{"formula": "BaMgIn3", "sg": "I4mm", "xc": "GGA-PBEsol", "V/N [A^3/atom]": 29}
{"formula": "RbKSn₂Sb₂", "sg": "P4mm", "xc": "GGA-PBEsol", "V/N [A^3/atom]": 38}
{"formula": "Ca₄TeSeF₄", "sg": "Cmmm", "xc": "LDA", "calculated band gap [eV]": 2.0}
{"formula": "MgHfPd₂", "sg": "Fm3̄m", "xc": "SevenNet-0 (machine-learned potential)", "remark": "without LO-TO splitting", "highest optical phonon frequency at Γ [1/cm]": 238}